Computed values

Sc3Ir2CoSn3 [#189] by vdW-DF-C09 → DOS within ~0.4 eV of E_F 0.586 states/eV per atom, DOS spin polarization near E_F -3.18 %, largest local magnetic moment (spin contribution) 0.108 μ_B
SnGe8Si [R3m] by r2SCAN → length of lattice vector a 4.059 Å, lattice constant c 49.82 Å
Zr4IrPt [#124] by r²SCAN+SOC → DOS within ~0.4 eV of E_F 1.109 states/eV per atom
Sr3SeTe2 [#71], (100) surface, d_slab = 9.1 Å by r2SCAN → surface energy γ 0.67 J m⁻²
SrAg6As2 [#123], point defect V_As^0, supercell of 36 atoms by PBEsol → DOS within ~0.4 eV of E_F 0.302 states/eV per atom
Y4ScAs5 [#87], point defect Ca_Sc, 1/4 substitution by r2SCAN → length of lattice vector a 9.141 Å, lattice constant c 5.791 Å, avg. dopant–NN distance (6 neighbors) 2.959 Å, volumetric strain based on volume per atom 1.197 %
hexagonal tungsten disilicide [#180], point defect Ce_W, 1/9 substitution by PBEsol → substitution energy 2.46 eV
Y3ScIn4, slab model of the (110) surface, thickness ~10 Å, Zn replacing the outermost In atoms by HSE06 → work function φ 3.52 eV
Au2Al [#141] by r2SCAN → length of lattice vector a 2.998 Å, lattice constant c 23.02 Å, calculated density 13.51 g/cm³, mean nearest-neighbour (NN) spacing 2.675 Å, shortest nearest-neighbor distance 2.675 Å
InBiS [#12], atomically thin sheet, layer count 2 by PET-OMat-S+D3(BJ) (machine-learned potential) → energy of cleavage 0.40 J m⁻²
Rb2K2HgP2 [R-3m], S substituting for P, 1 in 8 by HSE06 → calculated width of the largest electronic gap close to E_F 0.940 eV, largest local magnetic moment (spin contribution) 0.019 μ_B
BaSb3 [#12], point defect Si_Sb (3-fold site), 1/24 substitution by HSE06 → DOS within ~0.4 eV of E_F 0.115 states/eV per atom